Q: What does r2SCAN+rVV10 on rescaled r2SCAN geometries give for B bound to the C vacancy in Mo₂C (molybdenum carbide) [#60] (remark: not checked against measurements)?
A: The log10 of the vacancy-to-host-atom ratio at which half of the boron is trapped at 100 °C is -23.9, the log10 of the vacancy-to-host-atom ratio at which half of the boron is trapped at 400 °C is -13.5 and the log10 of the vacancy-to-host-atom ratio at which half of the boron is trapped at 800 °C is -8.6.

Task: estimate the rev-vdW-DF2 result for iodine adatom on the (110) face of CoSi₂ with both cobalt and silicon in the terminating layer (remark: this method missed its lab check).
Answer: Ead (negative = bound) -2.63 eV and ΔEf [HI(g)/H₂(g) reference] -1.51 eV

Task: estimate the DFT (r2SCAN) result for hydrogen in an interstitial position (Hᵢ) in zinc blende ZnSe [#216] (charge -1, C2v symmetry, local vibrational mode: the 2nd highest of 3) (remark: the structure may be metastable in r2SCAN).
Answer: ω_harm 1096 cm-1, ω_harm (64-site cell, 1 k-point) 1079 cm-1 and harmonic frequency with the defect's H replaced by D 780 cm-1

Task: estimate the RPBE on r2SCAN geometries result for the recoil ejection of SO2 from the surface of monolayer MoS₂ with 11.5 O per nm² added (1.40 nm² cell, 0 K, initial velocity along the outward normal given to the whole SO₂ unit, which is anchored by 2 S-O bonds and whose S sits 3.55 Å below the top atom) (remark: not checked against measurements).
Answer: energy to remove a neutral SO₂ fragment to infinity without any relaxation 3.22 eV

Task: estimate the hybrid DFT (HSE06) result for H_i near the interfaces of HfO₂ with a SiO₂ interlayer on Si(001) (1.4 Å inside amorphous SiO₂ from interface 1 between SiO₂ and the upper (001) surface of Si, coordinated by 2 Si (q = +1) or 1 Si (q = -1)) (remark: one site in one model; its rebonding leaves an atom further out short of a bond; this method missed its lab check).
Answer: isotropic 29Si hyperfine splitting constant of the atom bearing the most spin density, in the 0 charge state -257.2 MHz

Task: estimate the hybrid DFT (HSE06) result for As vacancy close to the GaAs(110)/HfO₂ interface (depth 7.1 Å into GaAs from interface 1 (top GaAs(110)/HfO₂ interface), bonded to 4 Ga) (remark: one site in one model; one charge is only metastable; the defect moves or rebonds away from this site; this method missed its lab check).
Answer: ε(-1/-2) − E_VBM, GaAs 1.31 eV, depth of the (-1/-2) level below the GaAs conduction band minimum -0.06 eV, (-1/-2) charge transition level above the a-HfO₂ VBM 4.71 eV and depth of the (-1/-2) defect level below the conduction band edge of amorphous HfO₂ 0.84 eV

Task: estimate the PBEsol on rescaled r2SCAN geometries result for interstitial B paired with Cu substituting for Mo in Mo [#229] (supercell, N_sites = 108) (remark: not checked against measurements; the interaction reaches far, so further shells and periodic images may matter; only an order of magnitude, with no vibrational entropy).
Answer: equilibrium log₁₀[c_pair/(c1 c2)] in dilute solution at 100 °C (c1 and c2 for unpaired atoms, all concentrations per host atom) 14.5 and equilibrium log₁₀[c_pair/(c1 c2)] in dilute solution at 400 °C (c1 and c2 for unpaired atoms, all concentrations per host atom) 8.2

Q: What does DFT (r2SCAN) give for Re incorporated on the Sn sublattice in rutile stannic oxide [P4_2/mnm] (total spin moment of 0 μB in the +3 charge state and 1 μB in the +2 charge state) (remark: one charge would lose its carrier to a band; such barriers missed their lab check, and real ones can be far lower)?
A: The electron capture barrier Eb (classical, CCD, initial charge state q = +3) is 0.43 eV, the electron capture barrier from Marcus theory (initial charge state +3) is 0.46 eV, the height of the crossing point above the initial-state minimum in the configuration coordinate diagram, hole capture at q = +2 is 0.30 eV and the Marcus barrier for hole capture in charge state +2 is 0.30 eV.

Q: What does harmonic transition-state theory on optB88-vdW//rev-vdW-DF2 give for the MoSi₂(112) surface reaction MoF₆* → MoF₅* + F* (tetragonal structure, Si-terminated slab, 7.3 at./nm² of preadsorbed F) (surface cell area 1.24 nm²) (remark: the same calculation in rev-vdW-DF2 missed its lab check on clean surfaces' barriers; the surface itself rearranges; the layer rearranges into a higher form than its reference, and a lower one may exist; may include a further rebuilding of the surface; any barrier to entering the layer is left out; the saddle is mainly another motion than the bond's breaking; may be too fast, as any rise to the separated fragments isn't counted)?
A: The base-10 logarithm of the reaction probability per incident gas molecule at 300 °C, if not blocked by the layer is 0.0.

Task: estimate the HSE06 ΔSCF on r2SCAN+rVV10 geometries result for a surface O atom (bonded to 3 La, and to Al of the adsorbate; 0.3 Å below the adsorbate-free surface's top heavy atom; one of 2 alike) beside the adsorbed product of the step O-H* + O-AlEt2* → (O)2AlEt* + C2H6 (earlier: AlEt3 monomer binds at O-H and loses Et as C2H6) on (0001)-oriented hexagonal La₂O₃ with a hydroxylated surface carrying 10.0 OH sites per nm² (surface concentration Γ = 0.83 nm⁻²) (remark: its lab check passed, but had no case like this; one of several forms of this termination; the surface is metastable, as it has a lower form; the product may have lower forms; a little less sure, as it converged slowly).
Answer: O 1s BE (vs. E_vac of the adsorbate-free surface, one-point calibration to experiment) 532.48 eV

Task: estimate the DFT (r2SCAN) result for lithium in an interstitial position (Liᵢ) in Nb [#229].
Answer: Li Bader charge 0.76 e, magnetic moment on the Li atom 0 Bohr magnetons, relaxation volume 15.0 Å3 and nearest Li–Nb separation 2.16 Å

Task: estimate the hybrid DFT (HSE06) result for an O vacancy with added H near the interface of Al2O3 on Ga-terminated GaAs(001) (0.1 Å into the amorphous Al2O3 from interface 1, the upper cation-terminated (001) face of GaAs against Al2O3) (remark: one site in one model; one charge is only metastable; this method missed its lab check).
Answer: ε(+1/0) − E_VBM, GaAs 1.54 eV

Q: What does r2SCAN+rVV10 + spin-orbit coupling give for an adatom of W on free-standing monolayer WSe2 (2H) under 2% biaxial compression (remark: the same atoms are lower as another defect; such values missed their lab check)?
A: The ε(+1/0) − Ev is 0.07 eV, the Ec − ε(+1/0) is 1.35 eV and the vacuum-referenced (+1/0) charge transition level is -4.96 eV.

Task: estimate the TASK result for interstitial H near the interface of Hf0.5Zr0.5O2/SiO2 on Si(001) (0.7 Å into the amorphous SiO2 from interface 2, the first interface of SiO2 with Hf0.5Zr0.5O2, bonded to 1 O at charge +1, bonded to 1 Hf at charge -1) (remark: one site in one model; one charge is only metastable; the H stays a proton, with its electrons on the stack's own atoms; its depth differs with its charge; the same calculation in HSE06 missed its lab check).
Answer: thermodynamic transition level ε(0/-1) relative to the Si valence band maximum -2.20 eV

Q: What does r2SCAN+rVV10 give for the etch step SF6(g) → 2 F (each on 1 Si) + SF4 (on 1 Ge), where the SF4 is held only through its F, with no bond from its S to the surface (SF6 breaking its S-F bond) on clean Si₀.₅Ge₀.₅(100)-p(2×2) with buckled dimers (1.22 nm² surface cell) (remark: one random arrangement of the alloy)?
A: The barrier ZPE correction (referenced to the adsorbed initial state) is -0.07 eV, the ZPE(TS) − ZPE(separated reactants) is -0.07 eV, the ΔE_ZPE of adsorption into the pre-reaction state is 0 eV and the ΔZPE_rxn (separated reactants → product) is -0.10 eV.

Task: estimate the r2SCAN ΔSCF on r2SCAN+rVV10 geometries result for an N atom (in C6H17N3Zr; bonded to 2 C and Zr; accepting an H bond from O) of the adsorbed product of the step O-Zr(NMe2)3* + O → O-Zr(NMe2)2(NMeCH2)* + OH (earlier: Zr(NMe2)4 binds at O-H and loses NMe2 as HNMe2) on α-cristobalite SiO₂(101) surface with 4.9 single silanol groups per nm² (surface concentration Γ = 0.61 nm⁻²) (remark: not checked against measurements; the product may have lower forms).
Answer: core-level shift (CLS) of N 1s relative to N with 2 C and one Zr as bonded neighbours in the isolated Zr(NMe2)4 molecule 0.78 eV, initial-state contribution to the N 1s core-level shift relative to N bonded to 2 C and Zr in gas-phase Zr(NMe2)4 1.43 eV and ΔBE_FS(N 1s) vs. N bonded to 2 C and Zr in gas-phase Zr(N(CH3)2)4 -0.65 eV

Task: estimate the r2SCAN+rVV10 result for the reaction P=O + HCl → P(Cl)-OH of one molecule with one P=O bond in phosphosilicate glass with one P to eight Si (modelled as Si32P4O74) (at one 1.45 Å bond picked for a low transition state and for a low product, with the attacked P bonded to 4 O, and the double bond's O to 1 P, in the product) (remark: the glass is a bond-switching model).
Answer: attacked P···double-bond O distance 1.56 Å, distance of the molecule's chlorine atom from the attacked phosphorus atom 2.16 Å, distance between the Cl of the molecule and the transferred H 3.56 Å and double-bond-O to transferred-H distance 0.99 Å

Task: estimate the LAK with a full core hole on r2SCAN geometries result for an O atom (neighbours In at 2.16 Å (which has 5 O), In at 2.21 Å (6 O), In at 2.22 Å (6 O), In at 2.31 Å (5 O)) in a-In-Ga-O (cation ratio In:Ga = 2:1) (quenched, defect-free, sample ID 3, 1 eV broadening applied, energy calibrant: measured ZnO peak) (remark: such values missed their lab check; a learned potential made the glass).
Answer: O K-edge XANES onset energy at σ = 0.25 Mb 531.54 eV, O K-edge XAS intensity-weighted average energy (IWAE, 528–548 eV) 538.07 eV, energy position of peak 1 of 3 in the O K-edge X-ray absorption near-edge structure 533.0 eV, energy position of oxygen K-edge XANES peak 2 of 3 538.0 eV and E_peak (O K-edge absorption, peak 3 of 3) 546.4 eV

Task: estimate the PBE0-D3(BJ)/SMD//B3LYP-D4 result for the aqueous oxidation of the Si-Si bond of SiF3-SiH2CH3 (a cluster model of carbon-doped silicon) by HO2⁻ (3 further explicit waters, etchant at 1 mol/L, multistep oxidation) (remark: this method missed its lab check).
Answer: Gibbs energy change ΔG for forming the prereaction complex from the separated reactants at 25 °C 20.5 kJ/mol, ΔG(INT) vs. separated reactants (adduct, 25 °C) -40.5 kJ/mol, ΔG(TS2) vs. separated reactants (Si–O forming, Si–Si and O–O breaking, 25 °C) -16.4 kJ/mol and product-complex free energy at 25 °C, referenced to the free reactants -583.0 kJ/mol

Q: What does HSE06 on r2SCAN geometries give for an O atom (bonded to 3 In and 1 Zn; 3.84 Å from the defect) at interstitial H (charge -1; as a hydroxyl; nearest metals In at 2.6 Å, In at 2.7 Å, In at 2.7 Å, In at 3.0 Å and In at 3.1 Å) in amorphous In-Zn oxide (In:Zn = 5:1) (remark: such values missed their lab check; a learned potential made the glass; it may ionize in a larger cell; metals trap two of the electrons, and in HSE06 such forms are almost never as stable as charge +1; includes a lasting rearrangement of the glass)?
A: The ¹⁷O C_Q is -2.65 MHz.

Task: estimate the r2SCAN+rVV10 result for an otherwise clean Ag(111) slab with adsorbed Hf(N(CH3)2)4 (molecular adsorption, coverage 0.87 nm⁻²).
Answer: deformation energy of the surface 0.08 eV, deformation energy of the adsorbate 0.75 eV, interaction energy of the deformed adsorbate and surface -2.40 eV and ΔEc,nl on adsorption (nonlocal dispersion term) -1.12 eV

Q: What does DFT (PBEsol) give for diffusion of the pair of substitutional Zn and a vacancy on Si sites along the (131) twin boundary in C54 TiSi2 (a shortest, c longest) (remark: not checked against measurements)?
A: The E_seg relative to the same defect in bulk TiSi₂ (negative = bound) is -1.67 eV.

Task: estimate the DFT (LDA) result for NaCl-type ZnO with 8.33% Na and 8.33% Al substitution on the cation sublattice (fully relaxed, single Zn₄₀Na₄Al₄O₄₈ SQS) (remark: not checked against measurements).
Answer: a-axis length 4.210 Å

Q: What does G0W0@ωB97X-D3(BJ)//ωB97X-D3(BJ) give for gaseous AlCl(NCO) (name: chloro(isocyanato)aluminium) (remark: not checked against measurements)?
A: The EB of occupied level 1 (numbered from the HOMO, degenerate levels grouped) is 9.1 eV, the EB of occupied level 2 (numbered from the HOMO, degenerate levels grouped) is 11.6 eV, the EB of occupied level 3 (numbered from the HOMO, degenerate levels grouped) is 12.5 eV, the EB of occupied level 4 (numbered from the HOMO, degenerate levels grouped) is 14.0 eV, the EB of occupied level 5 (numbered from the HOMO, degenerate levels grouped) is 14.4 eV and the EB of occupied level 6 (numbered from the HOMO, degenerate levels grouped) is 16.1 eV.